r2SCAN predicts that Zr4Se3S in #107 has an electronic DOS in a window of about ±0.4 eV centered on the Fermi energy of 0.575 states/eV per atom, an ω_max(Γ) of the simulation cell of 280.1 cm⁻¹ and an energy relative to the composition-weighted average of ZrS and ZrSe in their P4/nmm forms of 13.94 meV/atom.
r2SCAN gives SrNiRuGe2 in F222 an electronic DOS in a window of about ±0.4 eV centered on the Fermi energy of 0.391 states/eV per atom.
r2SCAN gives Ag2YSi2 in #69 an electronic DOS in a window of about ±0.4 eV centered on the Fermi energy of 0.207 states/eV per atom.
HISS predicts that PtMn3As in #115 has an electronic DOS in a window of about ±0.4 eV centered on the Fermi energy of 0.224 states/eV per atom and a largest on-site spin moment of 4.669 Bohr magnetons.
r2SCAN gives Ti4NbZr3Ge4 in #38 an electronic DOS in a window of about ±0.4 eV centered on the Fermi energy of 0.812 states/eV per atom, an ω_max(Γ) of the simulation cell of 335.7 cm⁻¹ and an energy relative to the composition-weighted average of NbTiGe and ZrTiGe in their I4/mmm forms of -0.743 meV/atom.
PBEsol predicts that Mo5Ta in #10 has an electronic DOS in a window of about ±0.4 eV centered on the Fermi energy of 0.531 states/eV per atom and an ω_max(Γ) of the simulation cell of 271.1 cm⁻¹.
PBEsol gives La6AsPSe4 in #12 an electronic DOS in a window of about ±0.4 eV centered on the Fermi energy of 0.486 states/eV per atom.
As measured, Sn2Fe (C16 (CuAl2 type), I4/mcm) has an ordered moment of 1.64 μB (for Fe, 5 K). vdW-DF-cx gives Sn2Fe in #69 an electronic DOS in a window of about ±0.4 eV centered on the Fermi energy of 0.546 states/eV per atom and a largest on-site spin moment of 1.619 Bohr magnetons.
LDA predicts that Ir3Ni5Ta4 in #12 has an electronic DOS in a window of about ±0.4 eV centered on the Fermi energy of 0.815 states/eV per atom.
WC predicts that Zn2PdZr in #44 has an electronic DOS in a window of about ±0.4 eV centered on the Fermi energy of 0.425 states/eV per atom.
LDA gives ZnLa3N in #123 an electronic DOS in a window of about ±0.4 eV centered on the Fermi energy of 0.793 states/eV per atom.
PBEsol predicts that PtPd2Te6 in #148 has an electronic DOS in a window of about ±0.4 eV centered on the Fermi energy of 0.467 states/eV per atom, a GH of 33.27 GPa, a modulus of elasticity (Hill average) of 86.04 GPa, an ω_max(Γ) of the simulation cell of 183.1 cm⁻¹, an energy relative to the composition-weighted average of PdTe2 and PtTe2 in their P-3m1 forms of 2.155 meV/atom and a Poisson's ratio from the Hill-averaged bulk and shear moduli of 0.293.